Computed values

C14H7F4NO in No. 2
functional: r2SCAN+rVV10
C 2p PDOS per atom integrated over occupied states: 2.6
band center ε_2p − E_VBM of occupied C states: -5.65 eV
H 1s PDOS per atom integrated over occupied states: 0.7
band center ε_1s − E_VBM of occupied H states: -5.93 eV
O 2p PDOS per atom integrated over occupied states: 4.1
band center ε_2p − E_VBM of occupied O states: -4.82 eV

Sc3RhGa2AlGe2 in No. 38
functional: r2SCAN meta-GGA
Ga 4p PDOS per atom integrated over occupied states: 2.3
gallium 4p band centre (filled states only, Fermi level at zero): -4.02 eV
Al 3p PDOS per atom integrated over occupied states: 2.2
aluminum 3p band centre (filled states only, Fermi level at zero): -4.14 eV
Ge 4s PDOS per atom integrated over occupied states: 1.3
germanium 4s band centre (filled states only, Fermi level at zero): -9.52 eV

UCuGa in No. 194
functional: r2SCAN meta-GGA
Ga 4s PDOS per atom integrated over occupied states: 1.0
gallium 4s band centre (filled states only, Fermi level at zero): -6.58 eV
Ga 4p PDOS per atom integrated over occupied states: 2.0
gallium 4p band centre (filled states only, Fermi level at zero): -2.54 eV

HfGaAl in No. 74
functional: r2SCAN meta-GGA
Hf 5d PDOS per atom integrated over occupied states: 3.2
hafnium 5d band centre (filled states only, Fermi level at zero): -2.14 eV
Ga 4s PDOS per atom integrated over occupied states: 0.9
gallium 4s band centre (filled states only, Fermi level at zero): -7.67 eV
Ga 4p PDOS per atom integrated over occupied states: 2.3
gallium 4p band centre (filled states only, Fermi level at zero): -4.36 eV

La3Ta2P2N4 in No. 139
functional: r2SCAN meta-GGA
P 3p PDOS per atom integrated over occupied states: 3.7
phosphorus 3p band centre (filled states only, Fermi level at zero): -2.76 eV
N 2p PDOS per atom integrated over occupied states: 4.1
nitrogen 2p band centre (filled states only, Fermi level at zero): -3.79 eV

ZrRh2Pt in No. 123
functional: r2SCAN meta-GGA
Zr 4d PDOS per atom integrated over occupied states: 2.9
zirconium 4d band centre (filled states only, Fermi level at zero): -3.10 eV
Rh 4d PDOS per atom integrated over occupied states: 8.3
rhodium 4d band centre (filled states only, Fermi level at zero): -2.60 eV
Pt 5d PDOS per atom integrated over occupied states: 8.8
platinum 5d band centre (filled states only, Fermi level at zero): -3.80 eV

Y2ScCu4Ge4 in No. 71
functional: r2SCAN meta-GGA
Y 4d PDOS per atom integrated over occupied states: 2.3
yttrium 4d band centre (filled states only, Fermi level at zero): -2.87 eV
Sc 3d PDOS per atom integrated over occupied states: 1.8
scandium 3d band centre (filled states only, Fermi level at zero): -1.93 eV
Cu 3d PDOS per atom integrated over occupied states: 9.7
copper 3d band centre (filled states only, Fermi level at zero): -3.40 eV

Y11Co4Zn9 in No. 65
functional: r2SCAN meta-GGA
Y 4d PDOS per atom integrated over occupied states: 2.5
yttrium 4d band centre (filled states only, Fermi level at zero): -1.73 eV
Co 3d PDOS per atom integrated over occupied states: 7.9
cobalt 3d band centre (filled states only, Fermi level at zero): -1.95 eV
Zn 3d PDOS per atom integrated over occupied states: 9.9
zinc 3d band centre (filled states only, Fermi level at zero): -7.12 eV

Ca3Pt2Si4 in No. 12
functional: r2SCAN meta-GGA
Pt 5d PDOS per atom integrated over occupied states: 9.2
platinum 5d band centre (filled states only, Fermi level at zero): -3.94 eV
Si 3p PDOS per atom integrated over occupied states: 3.3
silicon 3p band centre (filled states only, Fermi level at zero): -3.21 eV

BaZnBiAs in No. 139
functional: r2SCAN+rVV10
Bi 6p PDOS per atom integrated over occupied states: 3.7
bismuth 6p band centre (filled states only, Fermi level at zero): -2.14 eV
As 4s PDOS per atom integrated over occupied states: 1.8
arsenic 4s band centre (filled states only, Fermi level at zero): -11.22 eV
As 4p PDOS per atom integrated over occupied states: 4.7
arsenic 4p band centre (filled states only, Fermi level at zero): -3.10 eV

Ni2Ir in No. 164
functional: r2SCAN meta-GGA
Ni 3d PDOS per atom integrated over occupied states: 8.7
nickel 3d band centre (filled states only, Fermi level at zero): -2.25 eV
Ir 5d PDOS per atom integrated over occupied states: 8.0
iridium 5d band centre (filled states only, Fermi level at zero): -3.74 eV

Au8GaSb2 in No. 12
functional: r2SCAN meta-GGA
Au 5d PDOS per atom integrated over occupied states: 9.7
gold 5d band centre (filled states only, Fermi level at zero): -4.53 eV
Ga 4s PDOS per atom integrated over occupied states: 1.5
gallium 4s band centre (filled states only, Fermi level at zero): -6.07 eV
Ga 4p PDOS per atom integrated over occupied states: 2.0
gallium 4p band centre (filled states only, Fermi level at zero): -3.97 eV